compound, space group, system, method, result
Y₂CuB₄O₁₀, "P2₁/c, No. 14", -, r2SCAN, pressure coefficient of the highest-frequency mode 4.4 cm-1/GPa; Gruneisen parameter of the highest phonon mode 0.79; minimum mode Grüneisen parameter for frequencies at or above 50 cm-1 0.48; bulk modulus of elasticity 200 GPa
RbBiO₂, "C2/c, No. 15", T = 300 K, r2SCAN, median mean free path of heat-carrying phonons 27 nm; median group velocity vg of the heat carriers 1.7 km s⁻¹; median lifetime of the phonons responsible for heat conduction 16 ps